Crystal, Symmetry, Method, Remark, Enthalpy of formation [eV atom⁻¹], experimental value
orthorhombic Ta4NbWC2N4, "Imm2, orthorhombic", DFT (LDA), -, -1.3, -
orthorhombic InS, -, DFT (PBEsol), -, -0.6, formation enthalpy = -138.1 kJ/mol (298.15 K)
α-GeTe, R3m, revPBE, doubtful: it includes the strain energy of another functional's geometry, 0.0, formation enthalpy = -32.64 kJ/mol (298 K)
Al5GaPN5, Cm, DFT (r2SCAN), doubtful: it includes the strain energy of another functional's geometry, -1.1, -